DFT results

| Compound | Symmetry | Method | Result |
|---|---|---|---|
| Ba2Sr7 | P-3m1 | DFT-r2SCAN | DOS near EF (about ±0.2 eV) 1.406 states/eV per atom |
| Ca4Ir4Ga2SiGe | I4mm | MACE-MPA-0 (machine-learned potential) | Hill-averaged shear modulus GH 36.81 GPa; Hill-averaged Young's modulus 93.04 GPa; maximum zone-centre vibrational frequency of the computational cell 310.5 cm-1; ΔE_mix vs. P4mm Ca2Ir2GaSi and P4mm Ca2Ir2GaGe -2.136 meV per atom; isotropic Poisson ratio (VRH) 0.264; isotropic aggregate VP 3.844 km/s |